Computed values

Calculations on the S_P defect in YFe2GeP [No. 107] (substituted fraction x = 1/5) with DFT (LDA) yield a near-Fermi-level density of states (DOS, window half-width ≈ 0.4 eV) of 0.642 states/eV per atom.